When Sn3O4 in P21/c is calculated with a fit to the RPA's screening (on r2SCAN's bands), the range-separation parameter is 1.28 Å⁻¹. We ran a fit to the RPA's screening (on r2SCAN's bands) on TlCsTeS2 in Cc, No. 9 and found that its range-separation parameter is 1.17 Å⁻¹. We ran a fit to the RPA's screening (on r2SCAN's bands) on Cs2NaBAs2 in Immm and found that its range-separation parameter is 1.07 Å⁻¹. We ran a fit to the RPA's screening (on r2SCAN's bands) on dialuminum triselenide (Al2Se3) in Cc, No. 9 and found that its range-separation parameter is 1.18 Å⁻¹.